crystal, symmetry, case, method, remark, result
ferroelectric o-phase (Pca21) ZrO2 (001) layer between two grounded W (110) contacts, -, "8 cation planes thick, electrodes of bcc tungsten strained to match the film, sharp single-domain model, polarization counted from cubic fluorite, 1/2 O removed and 1/2 F added for every outermost cation at the top interface, polarized toward the top interface", PBEsol on r²SCAN+rVV10 geometries, the same calculation in HSE06 missed its lab check, electron barrier (interface that the polarization points away from) 1.31 eV; electron barrier (interface that the polarization points toward) 1.27 eV; hole barrier (interface that the polarization points away from) 2.53 eV; hole barrier (interface that the polarization points toward) 2.57 eV
α-quartz silica, -, "Ga-Mg pair (Ga(Si)–Mg(Si)), 0 charge state, S = 1/2, symmetry close to C1", PBEsol on HSE06 geometries, -, net spin on all the Ga atoms 0.00 electrons; net spin on all the Mg atoms 0.00 electrons; net spin on all the O atoms 1.00 electrons; net spin on all the Si atoms 0.01 electrons
"Ge(100)-(2×1):H,SH (one of each per dimer, SH at the same end of every dimer in a row)", -, "band of the bend of GeH bonded to three Ge (8 modes per cell) at the reacting site after the step S-H* + HfCl4 → S-HfCl3* + HCl, cell area 1.3 nm²", r²SCAN+rVV10, the product may have lower forms, harmonic wavenumber (intensity-weighted mean) 556 cm-1; harmonic wavenumber with D in place of H 396 cm-1
bixbyite In2O3, Ia-3, "C on O's site next to Ti on In's site, charge +2, spin 1/2, on the In site with 6 O at a mean 2.19 Å, about C1 symmetry, nucleus: O with 4 In at 2.11 to 2.25 Å, 3.45 Å from the atom with the most spin", DFT-HSE06, -, principal ¹⁷O hyperfine value (smallest in size) -6.30 MHz; principal ¹⁷O hyperfine value (middle in size) -6.34 MHz; principal ¹⁷O hyperfine value (largest in size) -17.6 MHz; core-polarization part of the isotropic ¹⁷O hyperfine coupling 3.04 MHz